According to transition-state theory on rev-vdW-DF2//r2SCAN+rVV10, the reaction Ru(PhEt)(Et-chd) → Ru(PhEt)* + Et-chd (Ru(PhEt)(Et-chd) = (1-ethyl-1,4-cyclohexadiene)(ethylbenzene)ruthenium) at a full inhibitor layer of (dimethylamino)trimethylsilane (bound by SiMe3(NMe2) + H* → SiC3H9* + C2H7N; 2.8 per nm²), less one molecule per cell, on amorphous SiO$_{2}$ with 4.1×10¹⁴ OH/cm² (1.45 nm² cell, gas at 10 Pa) (remark: not checked against measurements; from a constrained structure, not a true saddle; one patch of a glass that a learned potential made; the constraint may raise the top; the slab has a lower form; the true top may be higher; with estimated vibrations) has a base-10 logarithm of the unimolecular rate constant from the adsorbed state in s⁻¹ at 250 °C of -14.7. According to transition-state theory on rev-vdW-DF2//r2SCAN+rVV10, the reaction Ru(EtCp)2 → C14H17Ru* + H* (by C-H scission, and then H2O leaves to the gas; Ru(EtCp)2 = bis(ethylcyclopentadienyl)ruthenium) at a full inhibitor layer of butanethiol (bound by BuSH + OH* → C4H9S* + H2O; 4.1 per nm²), less one molecule per cell, on Mo native oxide, modeled as a-MoO$_{3}$ with 4.1 OH/nm² (1.46 nm² cell, gas at 10 Pa) (remark: not checked against measurements; one patch of a glass that a learned potential made; with estimated vibrations) has a base-10 logarithm of the unimolecular rate constant from the adsorbed state in s⁻¹ at 250 °C of -6.8. At the transition-state theory on optB88-vdW//r2SCAN+rVV10 level, the reaction [C6H6N]* + TiBr4 → Br* + [C6H6N]TiBr3 at a full inhibitor layer of aniline (bound by aniline → C6H6N* + ½ H2; 5.4 per nm²) on clean Cu(111) surface (1.48 nm² cell, gas at 10 Pa) (remark: not checked against measurements; a lower path may exist; from a constrained structure, not a true saddle; with estimated vibrations) shows a base-10 logarithm of the unimolecular rate constant from the adsorbed state in s⁻¹ at 400 °C of -32.6. At the transition-state theory on optB88-vdW//r2SCAN+rVV10 level, the reaction Si-H* + Ru(tmm)(CO)3 → Si-Ru(CO)3(tmm·H)* (Ru(tmm)(CO)3 = tricarbonyl(trimethylenemethane)ruthenium) on Si(100)(2×1) saturated with one NH$_{2}$/H pair per dimer (all NH$_{2}$ on one side of the row) (1.18 nm² cell, gas at 10 Pa) (remark: r2SCAN+rVV10 missed its lab check on sticking probabilities; from a constrained structure, not a true saddle; with estimated vibrations) shows a base-10 logarithm of the unimolecular rate constant from the adsorbed state in s⁻¹ at 250 °C of -4.3. At the transition-state theory on optB88-vdW//r2SCAN+rVV10 level, the reaction [C2H5O]* + Ru(tmm)(CO)3 → [C2H5O]Ru(tmm)(CO)2* + CO (Ru(tmm)(CO)3 = tricarbonyl(trimethylenemethane)ruthenium) at a full inhibitor layer of ethanol (bound by EtOH → C2H5O* + ½ H2; 6.7 per nm²) on bare W(110) (1.48 nm² cell, gas at 10 Pa) (remark: not checked against measurements; from a constrained structure, not a true saddle; with estimated vibrations) shows a base-10 logarithm of the unimolecular rate constant from the adsorbed state in s⁻¹ at 250 °C of -39.5. According to transition-state theory on rev-vdW-DF2//r2SCAN+rVV10, the reaction Mo(cht)(CO)2* + H2 → MoH(CO)2(cht·H)* on amorphous HfO2 with 6.7 OH per nm², carrying the product of Mo(cht)(CO)3 → Mo(cht)(CO)2* + CO (1.19 nm² cell, gas at 10 Pa) (remark: not checked against measurements; a barrierless path may exist; a lower path may exist; one patch of a glass that a learned potential made; the precursor's own reaction is doubtful; the reference surface relaxed to a lower form; the saddle may be that of another motion; the surface rearranged as it relaxed) has a base-10 logarithm of the unimolecular rate constant from the adsorbed state in s⁻¹ at 250 °C of -3.1. At the transition-state theory on HSE06-D3(BJ)//r2SCAN+rVV10 level, the reaction MoCl5 → MoCl4* + Cl* at a full inhibitor layer of butanethiol (bound by BuSH + OH* → C4H9S* + H2O; 5.7 per nm²) on native oxide of Co metal (wurtzite CoO(0001) model, 5.7 bridging OH groups per nm²) (1.40 nm² cell, gas at 10 Pa) (remark: not checked against measurements; a higher saddle may lie on the way; a surface atom is drawn up, over an unknown barrier; from a constrained structure, not a true saddle; its electronic state is in doubt; the inhibitors move aside, over an unknown barrier; the top is only an upper limit; the top may be a constrained point on the way into the layer; with estimated vibrations) shows a base-10 logarithm of the unimolecular rate constant from the adsorbed state in s⁻¹ at 400 °C of -3.5 and a log10 of the gross forward rate per site in s⁻¹ at 400 °C, not corrected for the reverse reaction of -14.7. According to transition-state theory on optB88-vdW//r2SCAN+rVV10, the reaction SiMe3(NMe2) → SiMe3* + NMe2* (SiMe3(NMe2) = (dimethylamino)trimethylsilane) on bare Rh(111) (0.99 nm² cell, gas at 10 Pa) (remark: r2SCAN+rVV10 missed its lab check on sticking probabilities; from a constrained structure, not a true saddle; its electronic state is in doubt; r2SCAN+rVV10's magnetism here may be an artefact; with estimated vibrations) has a base-10 logarithm of the unimolecular rate constant from the adsorbed state in s⁻¹ at 250 °C of 10.5. According to transition-state theory on rev-vdW-DF2//r2SCAN+rVV10, the reaction Ru(chd)(CO)3 → C9H7O3Ru* + H* (by C-H scission; Ru(chd)(CO)3 = tricarbonyl(1,3-cyclohexadiene)ruthenium) on Ru(0001) surface covered by disordered RuO$_{2}$ with 3.8 OH/nm² (Ru native-oxide model) (1.57 nm² cell, gas at 10 Pa) (remark: this method missed its lab check on sticking probabilities; a lower, reacted state exists; its electronic state is in doubt; one patch of a glass that a learned potential made; with estimated vibrations) has a base-10 logarithm of the unimolecular rate constant from the adsorbed state in s⁻¹ at 250 °C of 1.9. According to transition-state theory on rev-vdW-DF2//r2SCAN+rVV10, the reaction HfCp(NMe2)3 → Hf(C5H5)(NMe2)2* + NMe2* (HfCp(NMe2)3 = (cyclopentadienyl)tris(dimethylamido)hafnium) on bare WC(0001) with W termination (0.88 nm² cell, gas at 10 Pa) (remark: this method missed its lab check on sticking probabilities; crowded by its periodic images; with estimated vibrations) has a base-10 logarithm of the unimolecular rate constant from the adsorbed state in s⁻¹ at 250 °C of 4.6. According to transition-state theory on ωB97M-V//r2SCAN+rVV10, the reaction Si(NCO)4 → SiC4N4O4* (in which the surface's Si-N bond parts) on amorphous Si3N4 with 4.3 NH2 and 4.3 NH per nm² (1.16 nm² cell, gas at 10 Pa) (remark: r2SCAN+rVV10 missed its lab check on sticking probabilities; its edge-sharing tetrahedra may be unusually reactive; one patch of a glass that a learned potential made; the adsorbed and transition states count from slightly different forms of the surface; the reference surface relaxed to a lower form; the slab has a lower form; the surface rearranged as it relaxed; with estimated vibrations) has a base-10 logarithm of the unimolecular rate constant from the adsorbed state in s⁻¹ at 250 °C of 2.8. According to transition-state theory on rev-vdW-DF2//r2SCAN+rVV10, the reaction Ru(EtCp)2 → Ru(EtCp)* + EtCp* (with further changes of bonds, opening one of the surface's Si-Ge bonds; Ru(EtCp)2 = bis(ethylcyclopentadienyl)ruthenium) on Si-OH/Ge-H-terminated Si$_{0.5}$Ge$_{0.5}$(100), every dimer having OH on its Si and H on its Ge, on alternate sides of the row (1.22 nm² cell, gas at 10 Pa) (remark: this method missed its lab check on sticking probabilities; a higher saddle may lie on the way; one random arrangement of the alloy; with estimated vibrations) has a base-10 logarithm of the unimolecular rate constant from the adsorbed state in s⁻¹ at 250 °C of -18.8. According to transition-state theory on optB88-vdW//r2SCAN+rVV10, the reaction Ru(acac)2(CO)2 → Ru(acac)2(CO)* + CO (Ru(acac)2(CO)2 = bis(acetylacetonato)dicarbonylruthenium) on amorphous Al$_{2}$O$_{3}$ with 7.2×10¹⁴ OH/cm² (2.22 nm² cell, gas at 10 Pa) (remark: r2SCAN+rVV10 missed its lab check on sticking probabilities; a higher saddle may lie on the way; an unconfirmed saddle; an upper limit; one patch of a glass that a learned potential made; the slab has a lower form; with estimated vibrations) has a base-10 logarithm of the unimolecular rate constant from the adsorbed state in s⁻¹ at 250 °C of -5.5. At the transition-state theory on optB88-vdW//r2SCAN+rVV10 level, the reaction MoO2(acac)2 → C10H13MoO6* + H* (by C-H scission, with the H going to the surface's N; MoO2(acac)2 = bis(acetylacetonato)dioxomolybdenum) on distorted bare cubic TaN(100) surface (1.54 nm² cell, gas at 10 Pa) (remark: r2SCAN+rVV10 missed its lab check on sticking probabilities; a structure isn't fully relaxed; crowded by its periodic images; its electronic state is in doubt; other bonds change too; the adsorbed molecule has a nearly broken bond; the ideal slab's distortion is peculiar to this cell; with estimated vibrations) shows a base-10 logarithm of the unimolecular rate constant from the adsorbed state in s⁻¹ at 250 °C of 3.0. At the transition-state theory on optB88-vdW//r2SCAN+rVV10 level, the reaction [C5H7O2]* + Hf(NMe2)4 → NMe2* + [C5H7O2]Hf(NMe2)3* (Hf(NMe2)4 = tetrakis(dimethylamido)hafnium) at a full inhibitor layer of acetylacetone (enol) (bound by Hacac → C5H7O2* + H*; 2.6 per nm²) on clean TiSi$_{2}$(001) with the C54 structure (1.57 nm² cell, gas at 10 Pa) (remark: not checked against measurements; from a constrained structure, not a true saddle; the slab has a lower form; with estimated vibrations) shows a base-10 logarithm of the unimolecular rate constant from the adsorbed state in s⁻¹ at 250 °C of -10.2. According to transition-state theory on rev-vdW-DF2//r2SCAN+rVV10, the reaction [C6H5N]H* + Hf(NMe2)4 → [C6H5N]Hf(NMe2)3* + HNMe2 (Hf(NMe2)4 = tetrakis(dimethylamido)hafnium) at a full inhibitor layer of aniline (bound by aniline + OH* → C6H6N* + H2O; 4.9 per nm²) on hydroxylated wz-ZnO(0001) slab with a bridging OH surface density of 5.6 nm⁻² (1.44 nm² cell, gas at 10 Pa) (remark: not checked against measurements; from a constrained structure, not a true saddle; the polar slab has an unscreened field; with estimated vibrations) has a base-10 logarithm of the unimolecular rate constant from the adsorbed state in s⁻¹ at 250 °C of -66.2.